r2SCAN+D4 gives the (001) face of monoclinic Nb2WO5I6 (C2) a surface energy per unit area of 0.25 J/m^2.